Simulation summary

compound, system, method, remark, result
H/Si(100)-(2×1) with one H at each end of every dimer, "reaction Si-H* + SiH2(NHtBu)2 → Si-SiH2(NHtBu)* + tBuNH2 (ligand exchange on a hydrogen-ended surface), 1.18 nm² cell", HSE06-D3(BJ)//r2SCAN+rVV10, "its k-points omit Γ, so the gap may be too wide", "computed thin-slab band gap with surface states for the starting surface 2.12 eV; E_HOMO − E_vac of the slab before the reaction step -5.50 eV; E_LUMO − E_vac of the slab before reaction -3.38 eV; computed gap between the highest occupied and lowest unoccupied levels of the reacted thin slab (surface states included, any gaseous product removed) 2.13 eV; highest occupied level of the slab relative to the vacuum level after the reaction and removal of any gaseous product -5.15 eV; slab LUMO energy relative to vacuum after the reaction step (any gaseous product removed) -3.03 eV"
hydroxylated α-quartz SiO2(10-10) with 7.6 vicinal silanols nm⁻², "etch step (*O)Si(OH)3 + H2O(g) → *OH + Si(OH)4(g) (H2O breaking the last Si-O back bond; once the site has reacted with 2 H2O), 1.31 nm² cell", HSE06-D3(BJ)//r2SCAN+rVV10, -, "computed electronic band gap of the thin slab prior to the step, with surface states included 7.48 eV; E_HOMO − E_vac of the slab before reaction -8.95 eV; vacuum-aligned LUMO level of the starting slab -1.46 eV; computed electronic band gap of the thin slab model at the end of the step, including surface states, with any evolved gas removed 7.41 eV; highest occupied energy level of the slab relative to vacuum after the reaction step and removal of any gaseous product -9.27 eV; lowest unoccupied energy level of the slab relative to vacuum after the reaction step and removal of any gaseous product -1.85 eV"
pristine β-Ga2O3(010), "etch step (*F)(*O)2(*OH)GaF2 → the surface without it + GaF3(g) (GaF3 leaving; once the site has reacted with 3 HF), 1.37 nm² cell", r2SCAN+rVV10, "the surface is metastable, as it has a lower form", "computed electronic band gap of the thin slab prior to the step, with surface states included 1.89 eV"
bare bixbyite Y2O3(111), "etch step *OH + *OH → *O + H2O(g) (H2O forming from OH and a neighbouring OH; once the site has reacted with 2 HCl), 1.94 nm² cell", r2SCAN+rVV10, -, "computed electronic band gap of the thin slab model at the end of the step, including surface states, with any evolved gas removed 3.33 eV"
"amorphous Si2N2O with 1.7 NH2, 3.4 OH and 3.4 NH per nm²", "etch step (*N)(*O)2SiF + HF(g) → (*O)2SiF2 + *NH (HF breaking the Si-N back bond), at the Si that starts bonded to F at 1.59, O at 1.62, O at 1.62 and N at 1.70 Å, whose 1.70 Å bond breaks, 1.18 nm² cell", HSE06-D3(BJ)//r2SCAN+rVV10, "one patch of a glass that a learned potential made; one site of one small amorphous model; the surface is metastable, as it has a lower form", "computed electronic band gap of the thin slab prior to the step, with surface states included 5.28 eV; E_HOMO − E_vac of the slab before reaction -6.67 eV; vacuum-aligned LUMO level of the starting slab -1.39 eV"
β-Si3N4(0001) with NH2 at 6.0 × 10¹⁴ cm⁻² and NH at 6.0 × 10¹⁴ cm⁻², "reaction Ta-N-H* + TaCl5 → Ta-N-TaCl4* + HCl (next cycle's ligand exchange; following N-H* + TaCl5 → N-TaCl4* + HCl and then N-TaCl4* + NH3 → N-TaCl3(NH2)* + HCl and then N-TaCl3(NH2)* + NH3 → N-TaCl2(NH2)2* + HCl and then N-TaCl2(NH2)2* + NH3 → N-TaCl(NH2)3* + HCl and then N-TaCl(NH2)3* + NH3 → N-Ta(NH2)4* + HCl; the grafted Ta is bonded to one NH of the surface), 1.50 nm² cell", HSE06-D3(BJ)//r2SCAN+rVV10, -, "computed thin-slab band gap with surface states for the starting surface 4.10 eV; E_HOMO − E_vac of the slab before the reaction step -4.96 eV; E_LUMO − E_vac of the slab before reaction -0.86 eV; computed gap between the highest occupied and lowest unoccupied levels of the reacted thin slab (surface states included, any gaseous product removed) 2.90 eV; highest occupied level of the slab relative to the vacuum level after the reaction and removal of any gaseous product -6.44 eV; slab LUMO energy relative to vacuum after the reaction step (any gaseous product removed) -3.54 eV"
"NH2/H-terminated AlN(10-10) (one NH2 per surface Al, one H per surface N)", "etch step *Al + *NH + HF(g) + H2O(g) → *Al-F + *NH-H + H2O(g) (HF splitting its H-F bond over Al and NH, with H2O as the proton's relay), 0.93 nm² cell", HSE06-D3(BJ)//r2SCAN+rVV10, -, "computed electronic band gap of the thin slab prior to the step, with surface states included 4.91 eV; E_HOMO − E_vac of the slab before reaction -5.93 eV; vacuum-aligned LUMO level of the starting slab -1.01 eV"
"clean, dimer-reconstructed Si0.5Ge0.5(100) with buckled dimers in a p(2×2) cell", "etch step (*Ge)2(*SiCl)GeCl → the surface without it + GeCl2(g) (GeCl2 leaving, with its neighbour's Cl; once the site has reacted with 1 Cl2), 1.22 nm² cell", HSE06-D3(BJ)//r2SCAN+rVV10, "for the first to leave a perfect terrace; its k-points omit Γ, so the gap may be too wide; one random arrangement of the alloy", "computed electronic band gap of the thin slab model at the end of the step, including surface states, with any evolved gas removed 0.62 eV; highest occupied energy level of the slab relative to vacuum after the reaction step and removal of any gaseous product -5.05 eV; lowest unoccupied energy level of the slab relative to vacuum after the reaction step and removal of any gaseous product -4.44 eV"
"hydroxylated monoclinic ZrO2(-111), with 4.5 bridging OH per nm²", "reaction O-H* + MgCp2 → O-Mg(C5H5)* + CpH (first ligand exchange), 1.33 nm² cell", HSE06-D3(BJ)//r2SCAN+rVV10, -, computed thin-slab band gap with surface states for the starting surface 5.54 eV; E_HOMO − E_vac of the slab before the reaction step -7.23 eV; E_LUMO − E_vac of the slab before reaction -1.68 eV; computed HOMO–LUMO gap of the thin slab at the TS (including surface states) 3.82 eV
c(4×4)β reconstruction of clean AlAs(001), "reaction PH2C(CH3)3(g) → PHC(CH3)3* + H* (dissociative adsorption) at the two atoms of one dimer (bare As and bare As), the dimer is the middle one of its block, 1.28 nm² cell", HSE06-D3(BJ)//r2SCAN+rVV10, "its k-points omit Γ, so the gap may be too wide; other bonds change too", "computed final-state thin-slab band gap (products adsorbed, surface states included) 1.13 eV"
"hydroxylated α-Al2O3(0001), with 15.3 bridging OH per nm²", "reaction O-H* + AlMeCl2 → O-AlCl2* + CH4 (first ligand exchange), 1.37 nm² cell", r2SCAN+rVV10, -, "computed thin-slab band gap with surface states for the starting surface 4.98 eV; computed HOMO–LUMO gap of the thin slab at the TS (including surface states) 5.09 eV; computed gap between the highest occupied and lowest unoccupied levels of the reacted thin slab (surface states included, any gaseous product removed) 5.23 eV"
"Ge(110), with one H on each top Ge atom", "etch step (*Ge)(*GeH)2GeF + HF(g) + NH3(g) → (*GeH)2GeF2 + *GeH + NH3(g) (HF breaking the Ge-Ge back bond, with NH3 as the proton's relay), 1.36 nm² cell", HSE06-D3(BJ)//r2SCAN+rVV10, "its k-points omit Γ, so the gap may be too wide", "computed electronic band gap of the thin slab prior to the step, with surface states included 2.48 eV; E_HOMO − E_vac of the slab before reaction -5.36 eV; vacuum-aligned LUMO level of the starting slab -2.88 eV; computed electronic band gap of the thin slab model at the end of the step, including surface states, with any evolved gas removed 2.49 eV; highest occupied energy level of the slab relative to vacuum after the reaction step and removal of any gaseous product -5.75 eV; lowest unoccupied energy level of the slab relative to vacuum after the reaction step and removal of any gaseous product -3.26 eV"
bare MgO(100), "etch step PF3(g) → F (on 2 Mg) + PF2 (on 2 Mg and 1 O), with the surface's Mg-O parted (PF3 breaking its P-F bond), 1.41 nm² cell", r2SCAN+rVV10, the product is barely a minimum, "computed electronic band gap of the product-adsorbed thin slab, with surface states included 3.89 eV"
4H-SiC(0001) surface with each topmost Si atom terminated by one H atom, "etch step (*C)Si(OH)3 + H2O(g) → *CH + Si(OH)4(g) (H2O breaking the last Si-C back bond; once the site has reacted with 2 H2O), 0.98 nm² cell", HSE06-D3(BJ)//r2SCAN+rVV10, on the hexagonally stacked one of this polytype's two terraces, "computed electronic band gap of the thin slab prior to the step, with surface states included 3.42 eV; E_HOMO − E_vac of the slab before reaction -6.05 eV; vacuum-aligned LUMO level of the starting slab -2.63 eV; computed HOMO–LUMO gap of the thin slab at the transition state, including surface states 3.29 eV"
"aminated monoclinic HfO2(001), with 3.8 bridging NH2 and 3.8 bridging OH per nm²", "reaction N-H* + AlMe3 → N-AlMe2* + CH4 (first ligand exchange), 1.06 nm² cell", HSE06-D3(BJ)//r2SCAN+rVV10, -, "computed thin-slab band gap with surface states for the starting surface 5.33 eV; E_HOMO − E_vac of the slab before the reaction step -6.71 eV; E_LUMO − E_vac of the slab before reaction -1.38 eV; computed HOMO–LUMO gap of the thin slab at the TS (including surface states) 4.39 eV; computed gap between the highest occupied and lowest unoccupied levels of the reacted thin slab (surface states included, any gaseous product removed) 4.63 eV; highest occupied level of the slab relative to the vacuum level after the reaction and removal of any gaseous product -6.62 eV"
"hydroxylated wurtzite ZnO(0001), with 5.6 bridging OH per nm²", "etch step *Zn + *OH + HCl(g) + H2O(g) → *Zn-Cl + H2O(g) + H2O(g) (HCl turning OH into H2O, with H2O as the proton's relay), 1.08 nm² cell", r2SCAN+rVV10, the polar slab has an unscreened field, "computed electronic band gap of the thin slab prior to the step, with surface states included 1.53 eV"
clean bixbyite In2O3(111) surface, "etch step CCl4(g) → CCl3 (near the surface, with no covalent bond to it) + Cl (on 2 In), where the CCl3 is held as a cation (CCl4 breaking its C-Cl bond), 1.78 nm² cell", HSE06-D3(BJ)//r2SCAN+rVV10, -, "computed electronic band gap of the thin slab prior to the step, with surface states included 2.35 eV; E_HOMO − E_vac of the slab before reaction -7.22 eV; vacuum-aligned LUMO level of the starting slab -4.87 eV; computed HOMO–LUMO gap of the thin slab at the transition state, including surface states 1.61 eV; computed electronic band gap of the product-adsorbed thin slab, with surface states included 1.88 eV"
bare anatase TiO2(101), "reaction NH3 → NH2* + H* (dissociative adsorption), 1.16 nm² cell", HSE06-D3(BJ)//r2SCAN+rVV10, -, "computed thin-slab band gap with surface states for the starting surface 4.04 eV; E_HOMO − E_vac of the slab before the reaction step -8.58 eV; E_LUMO − E_vac of the slab before reaction -4.55 eV; computed HOMO–LUMO gap of the thin slab at the TS (including surface states) 3.31 eV; computed final-state thin-slab band gap (products adsorbed, surface states included) 3.04 eV"
unpassivated GaAs(110) surface, "etch step (*As)2(*AsBr)GaBr → the surface without it + GaBr(g) (GaBr leaving; once the site has reacted with 1 Br2), 1.35 nm² cell", r2SCAN+rVV10, "its k-points omit Γ, so the gap may be too wide", "computed electronic band gap of the thin slab prior to the step, with surface states included 1.69 eV; computed electronic band gap of the thin slab model at the end of the step, including surface states, with any evolved gas removed 1.41 eV"
GaN(10-10) surface passivated with one fluorine atom on every top-layer gallium and one hydrogen atom on every top-layer nitrogen, "etch step *GaF + *NH + HF(g) + H2O(g) → *GaF-F + *NH-H + H2O(g) (HF splitting its H-F bond over GaF and NH, with H2O as the proton's relay), 0.99 nm² cell", r2SCAN+rVV10, the saddle covers only a later part of the step, "computed HOMO–LUMO gap of the thin slab at the transition state, including surface states 2.89 eV"
rutile-structured SnO2 (110) surface without adsorbates, "etch step CCl4(g) → CCl3 (near the surface, with no covalent bond to it) + Cl (on 1 Sn), where the CCl3 is held as a cation (CCl4 breaking its C-Cl bond), 1.29 nm² cell", HSE06-D3(BJ)//r2SCAN+rVV10, sensitive to the slab's thickness; the product is barely a minimum, "computed electronic band gap of the product-adsorbed thin slab, with surface states included 1.82 eV"